DFT results

With PBEsol, we obtain for GaB4N3As2 (R3m) a cell volume per atom of 10.1 A^3/atom.